Simulation summary

Crystal & System & Theory & Remark & Result \\
\hline
splitting of a free CF3 molecule into neutral CF2 and F fragments & - & ωB97M-V//ωB97X-D3(BJ) & not checked against measurements & dissociation energy at 0 K 3.53 eV \\
amorphous Ga-Zn-O with Ga:Zn = 1:2 & Ga atom (neighbours O at 1.80, 1.82 and 1.87 Å; H at 1.69 Å; nearest metal Zn at 3.08 Å; 1.69 Å from the defect) at an O vacancy holding two H (charge +2; as one H on metal and a hydroxyl; the missing O was bonded to 2 Ga and 1 Zn; nearest metals Ga at 1.8 Å, Ga at 1.9 Å, Zn at 2.3 Å, Zn at 2.7 Å and Zn at 3.6 Å) & HSE06 ΔSCF on r2SCAN geometries & not checked against measurements; a learned potential made the glass; without the cell's charged background, about 0.2 eV higher per unit of positive charge & Ga 2p BE shift vs. mean Ga BE of the defect-free film 1.04 eV \\